Calculated properties

crystal  space group  system  method  remark  result
Au-Ni-Ag-In compound AuNiAgIn  F222, orthorhombic  -  vdW-DF-cx  -  density of states within about 0.4 eV of the Fermi level 0.555 states/eV per atom; energy of mixing from AuAg2In and AuNi2In in the I-4m2 structure 77.68 meV/atom
tantalum(IV) selenide (TaSe₂)  P6̄m2, hexagonal  (0001) biaxial strain, ε = -3%  r²SCAN  -  density of states within about 0.4 eV of the Fermi level 0.611 states/eV per atom
Mn-Co compound Mn₃Co  Pm3̄m, cubic  -  TM  doubtful  density of states within about 0.4 eV of the Fermi level 1.367 states/eV per atom
Ti-Ag compound TiAg  P6̄m2, hexagonal  1/1 SL  rMS-RPBEl  -  density of states within about 0.4 eV of the Fermi level 1.214 states/eV per atom
Sn₂Si₂Ge₃C  Cmm2, orthorhombic  -  MS2  -  density of states within about 0.4 eV of the Fermi level 0.146 states/eV per atom
Zr8Co2CuNi  P422  -  r²SCAN  -  density of states within about 0.4 eV of the Fermi level 1.132 states/eV per atom
Pb7Ge4Si  P3m1  -  r2SCAN+SOC  -  density of states within about 0.4 eV of the Fermi level 0.336 states/eV per atom
W-Ru-Pt-Ni compound WRuPtNi  Pmmm, orthorhombic  -  WC  -  density of states within about 0.4 eV of the Fermi level 0.857 states/eV per atom